Relaxed structures from a DFT study of the aqueous cleavage of the Si-N bond of SiF3-N(CH3)SiH3 (a cluster model of SiCN) by HF with H3O⁺; 3 further explicit waters, its parts already together

They can include metastable forms and fragments. Learned potentials proposed many of the starting structures.

The reactants' complex (1 C, 4 F, 16 H, 1 N, 4 O and 2 Si atoms, charge +1, singlet), relaxed in B3LYP-D4 in a continuum of water:
28
pbc="F F F"
C 2.482 0.995 -0.41
N 1.484 0.238 -1.22
Si 0.818 1.13 -2.578
Si 1.255 -1.383 -0.891
F 2.396 -2.358 -1.437
F 1.209 -1.695 0.669
F -0.094 -1.934 -1.531
F -0.938 -1.347 3.161
O -2.089 -2.227 1.291
O -2.457 -0.24 -0.495
O -1.038 1.758 0.668
O 0.246 0.813 2.519
H 2.046 1.947 -0.072
H 2.779 0.428 0.484
H 3.389 1.206 -0.998
H 1.904 1.482 -3.527
H 0.204 2.381 -2.079
H -0.185 0.271 -3.242
H -0.183 -0.061 2.787
H -2.221 -1.52 0.601
H -1.447 -1.754 2.304
H -1.573 -2.931 0.865
H -3.396 -0.01 -0.586
H -2.169 -0.491 -1.389
H -1.683 2.4 1.006
H -1.564 1.05 0.209
H -0.33 1.237 1.673
H 1.152 0.616 2.22

The products' complex (1 C, 4 F, 16 H, 1 N, 4 O and 2 Si atoms, charge +1, singlet), relaxed in B3LYP-D4 in a continuum of water:
28
pbc="F F F"
C 1.297 2.342 0.038
N 0.279 1.355 0.514
Si -0.294 1.573 2.247
Si 0.507 -2.541 1.175
F -0.218 -3.736 2.102
F 0.689 -1.592 2.488
F 1.262 -1.31 0.244
F 1.727 -3.543 0.784
O -1.154 -0.995 -1.946
O 1.324 -0.653 -2.46
O -2.027 1.355 -1.219
O -0.844 -2.382 0.205
H 0.875 3.353 0.103
H 2.193 2.27 0.667
H 1.553 2.111 -1.003
H -0.829 2.947 2.291
H -1.331 0.548 2.451
H 0.899 1.401 3.093
H -1.541 -0.092 -1.697
H -0.183 -0.839 -2.254
H -2.074 2.012 -1.933
H 0.66 0.397 0.389
H 1.702 -1.267 -3.109
H -0.55 1.396 -0.118
H -2.901 1.368 -0.794
H 1.636 -0.966 -1.589
H -1.075 -1.542 -1.089
H -1.584 -2.97 0.419

An intermediate (1 C, 4 F, 16 H, 1 N, 4 O and 2 Si atoms, charge +1, singlet), relaxed in B3LYP-D4 in a continuum of water:
28
pbc="F F F"
C -2.665 2.367 0.078
N -1.489 1.696 -0.569
Si -0.027 2.787 -0.538
Si -1.143 -0.124 -0.001
F -0.469 -0.4 -1.549
F -1.773 0.144 1.523
F -2.628 -0.638 -0.566
F 0.394 0.271 0.553
O 3.151 -1.419 0.294
O 1.356 -2.426 1.905
O 2.104 -1.047 -1.905
O -0.767 -1.904 0.427
H -2.431 2.589 1.125
H -2.899 3.3 -0.453
H -3.533 1.699 0.037
H -0.477 4.048 -1.169
H 1.052 2.174 -1.329
H 0.323 3.021 0.874
H 1.352 -1.985 2.772
H 2.685 -1.286 -0.678
H -1.738 1.582 -1.56
H 3.911 -2.022 0.203
H 2.49 -1.844 0.936
H 1.465 -3.374 2.094
H 2.11 -1.85 -2.451
H -1.519 -2.453 0.703
H 0.01 -2.102 1.033
H 1.155 -0.805 -1.79

An intermediate (1 C, 4 F, 16 H, 1 N, 4 O and 2 Si atoms, charge +1, singlet), relaxed in B3LYP-D4 in a continuum of water:
28
pbc="F F F"
C 0.144 -1.731 -1.039
N -0.576 -1.347 0.215
Si -0.455 -2.569 1.502
Si -2.093 -0.463 0.082
F -3.365 -1.086 -0.724
F -2.252 1.032 0.747
F -2.665 -1.128 1.526
F -1.618 0.323 -1.379
O 0.156 2.21 -1.461
O 1.306 0.402 1.023
O 2.431 0.932 -1.309
O 0.012 2.686 1.099
H 1.089 -2.23 -0.784
H 0.381 -0.844 -1.637
H -0.454 -2.419 -1.657
H -0.519 -1.942 2.838
H -1.458 -3.652 1.374
H 0.892 -3.17 1.336
H 1.857 0.534 0.19
H -0.544 1.494 -1.512
H 0.105 2.558 -0.509
H 1.056 1.745 -1.528
H 0.536 -0.245 0.76
H 0.877 1.298 1.205
H 3.252 1.45 -1.361
H 2.55 0.173 -1.906
H -0.91 2.489 1.347
H 0.268 3.499 1.564

An intermediate (1 C, 4 F, 16 H, 1 N, 4 O and 2 Si atoms, charge +1, singlet), relaxed in B3LYP-D4 in a continuum of water:
28
pbc="F F F"
C 1.864 -2.093 -1.217
N 0.887 -1.447 -0.277
Si 0.644 -2.429 1.245
Si -0.739 -0.853 -1.135
F -1.326 -0.582 0.363
F 0.153 0.216 -1.963
F -0.974 -2.316 -1.771
F -2.137 -0.235 -1.806
O 1.725 1.282 0.422
O -1.871 2.612 -1.596
O -1.891 1.5 2.314
O -0.467 2.714 0.56
H 1.944 -1.496 -2.134
H 2.851 -2.155 -0.74
H 1.519 -3.102 -1.473
H 0.377 -1.488 2.346
H -0.479 -3.354 1.001
H 1.904 -3.167 1.461
H -1.867 0.575 2.015
H 2.328 1.591 -0.274
H 1.316 -0.549 0.028
H 2.228 1.373 1.249
H -2.148 1.694 -1.779
H -2.696 3.112 -1.486
H -1.504 1.491 3.205
H -1.024 2.255 1.291
H -1.008 2.668 -0.311
H 0.391 2.184 0.462
